DFT results

| Formula | Space group | Case | Method | Remark | Result |
|---|---|---|---|---|---|
| YH6Cu3O6Cl3 | P-3m1 | fluorine incorporated on the chlorine sublattice (F(Cl)) (14-fold site), 1 in 6 | r²SCAN+D3(BJ) | not the ground state | total magnetization of the cell 6 Bohr magnetons; maximum local spin moment 0.713 Bohr magnetons |
| W2TiVO8 | Pmm2 | neutral tungsten-site vacancy (v(W)) (site 2 of 2), 24-atom cell | HSEsol | - | total magnetization of the cell 4 Bohr magnetons; maximum local spin moment 0.780 Bohr magnetons |
| ZnIn2S4 | - | lead incorporated on the indium sublattice (Pb(In)) (4-fold site) in a sheet, 1 in 8 | r²SCAN | doubtful: the moment doesn't fit the electron count, so bands are partly filled on this k-mesh | total magnetization of the cell 0.556 Bohr magnetons; maximum local spin moment 0.096 Bohr magnetons |
| KRhO2 | R-3m | nitrogen incorporated on the oxygen sublattice (N(O)), 25% N | LDA (VWN) | doubtful: the moment doesn't fit the electron count, so bands are partly filled on this k-mesh | total magnetization of the cell 0.547 Bohr magnetons; maximum local spin moment 0.257 Bohr magnetons |
| Be3Cd12As2Se13 | I-4 | far pair | r²SCAN | doubtful: the moment doesn't fit the electron count, so bands are partly filled on this k-mesh | total magnetization of the cell 1.852 Bohr magnetons; maximum local spin moment 0.283 Bohr magnetons |
| ordered Hg0.125Zn0.875Se | Pm | antimony incorporated on the selenium sublattice (Sb(Se)) (site 3 of 8), 1 in 16 | r²SCAN | doubtful | total magnetization of the cell 0.333 Bohr magnetons; maximum local spin moment 0.076 Bohr magnetons |
| delafossite LaCuO2 | - | chromium incorporated on the copper sublattice (Cr(Cu)), 1 in 8 | r²SCAN+rVV10 | - | total magnetization of the cell 5 Bohr magnetons |
| Bi2Ge3O9 | P6_3/m | bromine incorporated on the oxygen sublattice (Br(O)) (next to 1 Ge), 1 in 18 | TASK | - | total magnetization of the cell 0.994 Bohr magnetons; maximum local spin moment 0.386 Bohr magnetons |
| cation-ordered orthorhombic ZnTiN2 | - | indium incorporated on the titanium sublattice (In(Ti)), 1 in 8 | r²SCAN | - | total magnetization of the cell 1 Bohr magnetons; maximum local spin moment 0.111 Bohr magnetons |
| chalcopyrite ZnSnP2 | I-42d | cobalt incorporated on the zinc sublattice (Co(Zn)), 25% Co | SOGGA | doubtful | total magnetization of the cell 0.350 Bohr magnetons; maximum local spin moment 0.213 Bohr magnetons |
| SrBi2O4 | C2/m | Cd substituting for Bi (site 1 of 2), 1 in 8 | r²SCAN+rVV10 | - | total magnetization of the cell 1 Bohr magnetons; maximum local spin moment 0.580 Bohr magnetons |
| Ba3Ru2O7 | I4/mmm | neutral barium-site vacancy (V(Ba)) (9-fold site), 24-atom cell | r²SCAN | doubtful | total magnetization of the cell 10.43 Bohr magnetons |
| Al5As3Se3 | Pm | neutral arsenic interstitial (As(i)), 33-atom cell | GGA-PBEsol | doubtful: the moment doesn't fit the electron count, so bands are partly filled on this k-mesh | total magnetization of the cell 0.833 Bohr magnetons; maximum local spin moment 0.156 Bohr magnetons |
| InCrGaF6 | C2 | neutral Ga interstitial, 27-atom cell | r²SCAN | - | total magnetization of the cell 11 Bohr magnetons; maximum local spin moment 3.259 Bohr magnetons |
| Cs3Rb2CuSb2 | R-3m | neutral Cs vacancy (next to 4 Cs, 3 Cu, 4 Rb and 3 Sb), 32-atom cell | r²SCAN | - | total magnetization of the cell 1 Bohr magnetons; maximum local spin moment 0.050 Bohr magnetons |
| fluorite CaF2 | - | niobium incorporated on the calcium sublattice (Nb(Ca)), 12.5% Nb | mTASK | doubtful: a missing or small moment may come from starting with too little spin, or none | total magnetization of the cell 1 Bohr magnetons; maximum local spin moment 0.820 Bohr magnetons |
| ordered Hf0.5Zr0.5O2 | I4_1md | scandium incorporated on the hafnium sublattice (Sc(Hf)), 1 in 4 | r²SCAN+rVV10 | - | total magnetization of the cell 1 Bohr magnetons |
| Ba2AlTaO6 | Fm-3m | neutral tantalum-on-aluminum antisite (Ta(Al)), 40-atom cell | HLE17 | doubtful: the moment doesn't fit the electron count, so bands are partly filled on this k-mesh | total magnetization of the cell 1.33 Bohr magnetons; maximum local spin moment 0.541 Bohr magnetons |
| scheelite-type YVO4 | - | nickel incorporated on the vanadium sublattice (Ni(V)), 25% Ni | AM05+U | - | total magnetization of the cell 5 Bohr magnetons; maximum local spin moment 2.089 Bohr magnetons |
| PNO | I2_12_12_1 | neutral nitrogen-site vacancy (V(N)), 48-atom cell | GAM | - | total magnetization of the cell 1 Bohr magnetons; maximum local spin moment 0.225 Bohr magnetons |
| ScSb3Se3Te3 | Cm | lead incorporated on the antimony sublattice (Pb(Sb)) (site 2 of 3), 1 in 9 | LDA | doubtful | total magnetization of the cell 0.000 Bohr magnetons; maximum local spin moment 0.000 Bohr magnetons |
| Ni3CuO | Pm-3m | neutral nickel-on-copper antisite (Ni(Cu)), 40-atom cell | GGA-PBEsol | doubtful | total magnetization of the cell 2.245 Bohr magnetons |
| CuF3 | P6_322 | neutral copper-site vacancy (V(Cu)), 24-atom cell | r²SCAN | doubtful: the cells may be in different spin or electronic states, so their differences needn't come from the stated change | total magnetization of the cell 1 Bohr magnetons |
| Sn2NiF6 | - | platinum incorporated on the nickel sublattice (Pt(Ni)) in a sheet, 1 in 4 | r²SCAN | doubtful | total magnetization of the cell 8 Bohr magnetons |
| cinnabar-type HgO | - | manganese incorporated on the mercury sublattice (Mn(Hg)), 1 in 12 | LDA | doubtful: the moment doesn't fit the electron count, so bands are partly filled on this k-mesh | total magnetization of the cell 4.46 Bohr magnetons; maximum local spin moment 4.206 Bohr magnetons |
| CuC2NH2Br | - | tellurium incorporated on the bromine sublattice (Te(Br)) in a sheet, 16.7% Te | r²SCAN | - | total magnetization of the cell 1 Bohr magnetons; maximum local spin moment 0.228 Bohr magnetons |
| baddeleyite TiO2 | - | copper incorporated on the titanium sublattice (Cu(Ti)), 1 in 8 | GGA-PBEsol | - | total magnetization of the cell 1 Bohr magnetons; maximum local spin moment 0.394 Bohr magnetons |
| InAl3PAs3 | P3m1 | neutral H interstitial, 48-atom cell | LDA | doubtful | total magnetization of the cell 0.333 Bohr magnetons; maximum local spin moment 0.106 Bohr magnetons |
| Mo4S2Se5Te | P3m1 | neutral Mo-on-Se antisite (site 3 of 5), 36-atom cell | B3LYP | doubtful | total magnetization of the cell 2 Bohr magnetons; maximum local spin moment 1.404 Bohr magnetons |
| MgCdZnS3 | Cm | neutral Cd vacancy, 36-atom cell | GGA-PBEsol | doubtful: the moment doesn't fit the electron count, so bands are partly filled on this k-mesh | total magnetization of the cell 1.801 Bohr magnetons; maximum local spin moment 0.229 Bohr magnetons |
| CsCuS | Cmcm | phosphorus incorporated on the sulfur sublattice (P(S)), 1 in 12 | r²SCAN | - | total magnetization of the cell 1 Bohr magnetons; maximum local spin moment 0.282 Bohr magnetons |
| V2O5 | Cc | neutral O vacancy (site 4 of 5), 28-atom cell | SCAN+rVV10 | - | total magnetization of the cell 2 Bohr magnetons; maximum local spin moment 0.773 Bohr magnetons |